First-principles data

Crystal, Space group, Theory, Result
tetragonal GaInMg4, "P4/mmm, tetragonal", r2SCAN, absolute value of the nuclear quadrupole coupling constant of indium 143 MHz; max. NQR freq. (In) 23.8 MHz; Ga-site Vzz 2.23 ×10²¹ V/m²; EFG asymmetry parameter η at the Ga site 0.00; absolute value of the nuclear quadrupole coupling constant of gallium 9.24 MHz; max. NQR freq. (Ga) 4.62 MHz
rhombohedral Cr3MoHf2, "R-3m, rhombohedral", r2SCAN, absolute value of the nuclear quadrupole coupling constant of molybdenum 2.31 MHz; max. NQR freq. (Mo) 0.666 MHz; Cr-site Vzz -1.29 ×10²¹ V/m²; EFG asymmetry parameter η at the Cr site 0.91; absolute value of the nuclear quadrupole coupling constant of chromium 4.68 MHz; max. NQR freq. (Cr) 2.64 MHz
orthorhombic ZnCo2Zr2, "Immm, orthorhombic", r2SCAN, absolute value of the nuclear quadrupole coupling constant of cobalt 9.33 MHz; max. NQR freq. (Co) 1.81 MHz; Zn-site Vzz 7.97 ×10²¹ V/m²; EFG asymmetry parameter η at the Zn site 0.74; absolute value of the nuclear quadrupole coupling constant of zinc 23.5 MHz; max. NQR freq. (Zn) 6.50 MHz
tetragonal PtZrCa, "P4/nmm, tetragonal", r2SCAN, absolute value of the nuclear quadrupole coupling constant of zirconium 22.2 MHz; max. NQR freq. (Zr) 6.65 MHz
UIBr2, Cmcm, r²SCAN+rVV10, absolute value of the nuclear quadrupole coupling constant of bromine 63.0 MHz; max. NQR freq. (Br) 33.1 MHz
orthorhombic MoVHf, "Imma, orthorhombic", r2SCAN, absolute value of the nuclear quadrupole coupling constant of vanadium 1.26 MHz; max. NQR freq. (V) 0.269 MHz; Mo-site Vzz 7.23 ×10²¹ V/m²; EFG asymmetry parameter η at the Mo site 0.38; absolute value of the nuclear quadrupole coupling constant of molybdenum 3.85 MHz; max. NQR freq. (Mo) 1.12 MHz
orthorhombic MnCeRbS3, "Cmcm, orthorhombic", r²SCAN+rVV10, absolute value of the nuclear quadrupole coupling constant of manganese 31.7 MHz; max. NQR freq. (Mn) 9.27 MHz
tetragonal Ru5Sc2B2Sb, "P4/mbm, tetragonal", r2SCAN, absolute value of the nuclear quadrupole coupling constant of boron 0.089 MHz; max. NQR freq. (B) 0.045 MHz; Sb-site Vzz 17.0 ×10²¹ V/m²; EFG asymmetry parameter η at the Sb site 0.00; absolute value of the nuclear quadrupole coupling constant of antimony 223 MHz; max. NQR freq. (Sb) 67.0 MHz